PbSc₂C MAX phase by isotropic Eliashberg theory in r²SCAN -> superconducting temperature by isotropic Eliashberg theory in r2SCAN 0.0 K
Ti₅AlC₃H in P3m1, #156 by isotropic Eliashberg theory in r²SCAN -> superconducting temperature by isotropic Eliashberg theory in r2SCAN 0.6 K
titanium copper germanide Ti₆CuGe in Pm3̄, #200 by isotropic Eliashberg theory in r²SCAN -> superconducting temperature by isotropic Eliashberg theory in r2SCAN 0.0 K
intermetallic CuBe₃ in I4/mmm, #139 by isotropic Eliashberg theory in r²SCAN -> superconducting temperature by isotropic Eliashberg theory in r2SCAN 0.3 K
D022 Pd₃Ta in I4/mmm, #139 by isotropic Eliashberg theory in r²SCAN -> superconducting temperature by isotropic Eliashberg theory in r2SCAN 0.0 K
calcium carbide CaC₆ in P6/mmm, #191 by isotropic Eliashberg theory in r²SCAN -> superconducting temperature by isotropic Eliashberg theory in r2SCAN 17.9 K; vs experiment: CaC6 (R-3m): superconducting temperature 11.5 K
scandium aluminum oxide Sc₃AlO in Pm3̄m, #221 by isotropic Eliashberg theory in r²SCAN -> superconducting temperature by isotropic Eliashberg theory in r2SCAN 0.5 K
radium silver oxide RaAgO₂ in P4/mmm, #123 by isotropic Eliashberg theory in r²SCAN -> superconducting temperature by isotropic Eliashberg theory in r2SCAN 0.3 K
intermetallic Sr₄NiPdCu₂ in Pm, #6 by isotropic Eliashberg theory in r²SCAN -> superconducting temperature by isotropic Eliashberg theory in r2SCAN 0.0 K
AuCu3-type Sn₃Th by isotropic Eliashberg theory in r²SCAN -> superconducting temperature by isotropic Eliashberg theory in r2SCAN 2.9 K; vs experiment: superconducting temperature 3.33 K (L1_2)
cubic Laves phase Rh₂La by isotropic Eliashberg theory in r²SCAN -> superconducting temperature by isotropic Eliashberg theory in r2SCAN 0.0 K
Rb2Nb4O5F2 in I4/mmm by isotropic Eliashberg theory in r²SCAN -> superconducting temperature by isotropic Eliashberg theory in r2SCAN 0.0 K
Na2PtH2 in I4/mmm by isotropic Eliashberg theory in r²SCAN -> superconducting temperature by isotropic Eliashberg theory in r2SCAN 0.0 K
intermetallic Pt₃Ga in P4/mbm, #127 by isotropic Eliashberg theory in r²SCAN -> superconducting temperature by isotropic Eliashberg theory in r2SCAN 0.1 K
platinum zinc germanide PtZnGe in F4̄3m, #216 by isotropic Eliashberg theory in r²SCAN -> superconducting temperature by isotropic Eliashberg theory in r2SCAN 4.5 K
lanthanum aluminum oxide La₃AlO in Pm3̄m, #221 by isotropic Eliashberg theory in r²SCAN -> superconducting temperature by isotropic Eliashberg theory in r2SCAN 0.0 K
intermetallic Zr₆OsPb₂ in P6̄2m, #189 by isotropic Eliashberg theory in r²SCAN -> superconducting temperature by isotropic Eliashberg theory in r2SCAN 7.8 K
Pt5HgSi in P4/mmm by isotropic Eliashberg theory in r²SCAN -> superconducting temperature by isotropic Eliashberg theory in r2SCAN 0.5 K
intermetallic ScRu₂Al in Fm3̄m, #225 by isotropic Eliashberg theory in r²SCAN -> superconducting temperature by isotropic Eliashberg theory in r2SCAN 2.7 K
intermetallic Na₂AgSn in F4̄3m, #216 by isotropic Eliashberg theory in r²SCAN -> superconducting temperature by isotropic Eliashberg theory in r2SCAN 0.3 K
AgCdAl8 in R3m by isotropic Eliashberg theory in r²SCAN -> superconducting temperature by isotropic Eliashberg theory in r2SCAN 0.2 K
molybdenum aluminum boride Mo₂Al₃B₁₀ in P6/mmm, #191 by isotropic Eliashberg theory in r²SCAN -> superconducting temperature by isotropic Eliashberg theory in r2SCAN 9.8 K
Al₂Ba₂GeSi in P6̄m2, #187 by isotropic Eliashberg theory in r²SCAN -> superconducting temperature by isotropic Eliashberg theory in r2SCAN 8.4 K
TiAl3-type TlPd₃ in I4/mmm, #139 by isotropic Eliashberg theory in r²SCAN -> superconducting temperature by isotropic Eliashberg theory in r2SCAN 0.0 K
intermetallic Au₂InPb₃ in P4̄m2, #115 by isotropic Eliashberg theory in r²SCAN -> superconducting temperature by isotropic Eliashberg theory in r2SCAN 2.4 K
intermetallic BaCu₂ in P6/mmm, #191 by isotropic Eliashberg theory in r²SCAN -> superconducting temperature by isotropic Eliashberg theory in r2SCAN 0.0 K